According to LDA, Sn$_{3}$Pt$_{2}$S$_{7}$Se$_{3}$ (P3m1, No. 156) has a calculated band gap of 0.25 eV.
According to PBEsol+U, CaNiF$_{6}$ (R-3, No. 148) has a volume of 12.4 Å³/atom.
At the r2SCAN+D4 level, As4S5 (P21/m) shows a calculated smallest direct gap of 2.390 eV.
According to PET-OMat-S (machine-learned potential), Mn$_{4}$Co$_{2}$GaSi (P-4m2, No. 115) ((001) biaxial strain, ε = +2.4%) has a volume of 11.8 Å³/atom.
At the WC level, MnAu$_{8}$Cu$_{2}$ (C2/m, No. 12) ((100) biaxial strain, ε = +1.5%) shows a net moment of 0.38 μB/atom.
At the MACE-MPA-0 (machine-learned potential) level, In$_{2}$AlAs$_{3}$ (Cmcm, No. 63) shows an energy of formation of -0.07 eV/atom.
According to PET-OMat-S (machine-learned potential), Mg8SSe7 (P3m1) (-1.5% biaxial strain in the (0001) plane) has an energy relative to the unstrained cell of 2.930 meV/atom and a mean in-plane stress, positive in tension of -1.200 GPa.
According to r2SCAN+D3(BJ), fluorite-type silicon(IV) oxide (Fm-3m, No. 225) has an energy of formation of -1.78 eV/atom. When SiO2 (phase not stated) is measured, the formation enthalpy is -3.15 eV/atom.
According to OFR2, LaZrN$_{2}$ (R-3m, No. 166) (remark: doubtful: it includes the strain energy of another functional's geometry) has an energy of formation of -1.82 eV/atom.
At the rev-vdW-DF2 level, Zr$_{3}$S$_{2}$Te$_{2}$Se$_{2}$ (P1, No. 1) (60% unlike-species pairs, P1 ordering) shows a volume of 26.5 Å³/atom.
According to rVV10, C$_{4}$H$_{20}$B$_{4}$I$_{2}$N$_{2}$O$_{6}$ (P-1, No. 2) (under 3 GPa pressure) (remark: doubtful) has a mean electron mass of 8.78 m_e.
According to r2SCAN+rVV10, Ba$_{3}$SrNb$_{2}$O$_{9}$ (P-3m1, No. 164) (uniaxial strain ε = +2.4% along [11-20]) (remark: doubtful: the result may have an error that comes from the set-up or the analysis) has a mean electron mass of 0.85 m_e.
At the HSE06 level, TeSe3O (P1) shows a calculated band gap of 1.74 eV.
At the PBEsol level, scheelite-type NaO$_{4}$I shows a lattice constant a of 5.340 Å, a lattice constant c of 11.72 Å, a density of 4.249 g/cm³, a mean distance to the nearest neighbour of 1.914 Å, a shortest distance from Na to its first shell of neighbours of 2.518 Å and a longest distance from Na to its first shell of neighbours of 2.551 Å. In the lab, it shows a = 5.32, c = 11.93 Å (scheelite type) and a density of 4.174 g/cm³ (scheelite type, single crystal, X-ray density, X-ray diffraction).
At the AM05 level, Lu$_{2}$CrAlO$_{6}$ (P4/mmm, No. 123) (remark: not the ground state) shows a hole mass (harmonic mean over directions) of 1.377 m_e and a largest spin moment on one atom of 2.612 μB.
At the r2SCAN level, Ta4IrRhCo2 (Amm2) shows an energy of formation of -0.26 eV/atom.
According to MACE-MPA-0 (machine-learned potential), HfCo$_{4}$Zn$_{2}$Ge (P4/mmm, No. 123) has a shear modulus (Hill average) of 67.37 GPa, a Young's modulus (Hill average) of 180.4 GPa, an elastic constant C11 of 287.0 GPa, an elastic constant C12 of 97.12 GPa, an elastic constant C13 of 171.7 GPa and an elastic constant C33 of 229.4 GPa.
At the r2SCAN level, ZnSc2GeO6 (P4/mmm) shows a volume of 10.5 Å³/atom.
According to PBEsol, erbium monophosphide (P6$_{3}$/mmc, No. 194) has a density of 7.382 g/cm³, a mean distance to the nearest neighbour of 2.819 Å, a lattice constant a of 3.871 Å, a lattice constant c of 6.873 Å and a mean distance from the Er site to its 8 nearest neighbours of 2.973 Å. When ErP (Fm-3m) is measured, the density is 7.472 g/cm³ (X-ray).
At the PBEsol level, Hf2Nb3WN6 (Amm2) shows a volume of 10.6 Å³/atom.
At the HSE06 level, AuCu$_{2}$GaS$_{4}$ (P1, No. 1) (remark: doubtful: it includes the strain energy of another functional's geometry) shows an energy relative to the I-42m order of 1.575 meV/atom.
At the PET-MAD-S 1.6 (machine-learned potential) level, Ga6AsBi5 (C222) (remark: without LO-TO splitting) shows a top optical phonon of 223 cm-1.
According to HSE06, CaLaLiIn (P-43m, No. 215) has a calculated band gap of 0.00 eV.
At the HSE06 level, HfSeBr2 (R3m) shows a calculated band gap of 2.98 eV.
At the HISS level, Ni$_{5}$Al$_{3}$ (P3m1, No. 156) (remark: doubtful: the cell isn't fully relaxed) shows a density of states within about 0.2 eV of the Fermi level of 0.295 states/eV per atom, a spin polarisation near the Fermi level of -9.04 % and a largest spin moment on one atom of 0.981 μB.
According to PBEsol, copper(II) cyanamide (R-3m, No. 166) (uniaxial strain ε = -1.5% along [0001]) has a calculated band gap of 0.00 eV.
At the PBEsol+DMFT level, LiSc$_{2}$Ni (P4/mmm, No. 123) shows a largest lasting moment of a d shell in the paramagnet of 0.067 μB, a largest instantaneous moment of a d shell of 1.038 μB and a mass enhancement of the quasiparticles of 1.071.
According to ωB97X, Ag4Cl2IBr (I-4) has a calculated smallest direct gap of 6.890 eV.
At the r2SCAN+rVV10 level, ilmenite-type manganese metagermanate ((0001) biaxial strain, ε = -1.5%) shows a calculated band gap of 2.19 eV.
According to BEEF-vdW, TiV$_{3}$Pb$_{2}$Ge$_{2}$ (P3m1, No. 156) (remark: doubtful) has a net moment of 0.05 μB/atom.
According to optB88-vdW, MgSiBi2 (P4/mmm) has a volume of 26.6 Å³/atom.
At the GW (G₀W₀@PBE) level, monoclinic HfO2 (P21/c) shows a calculated band gap of 5.65 eV. When it is measured, the band gap is 5.7 eV (monoclinic).